When F on O's site next to interstitial H in theta-Al2O3 in C2/m (charge +1, spin 1/2, on the O site with 3 Al at a mean 1.83 Å, about C1 symmetry, nucleus: O with 4 Al at 1.77 to 2.00 Å, 2.25 Å from the atom with the most spin) is calculated with PBEsol on HSE06 geometries (remark: this charge is never the stable one), the a_iso(¹⁷O) is -28.3 MHz, the axial component of the ¹⁷O hyperfine tensor, (A∥ − A_iso)/2 is -6.15 MHz, the ¹⁷O NQCC is -0.74 MHz and the N↑ − N↓ in the atom's Voronoi cell is 0.036 electrons.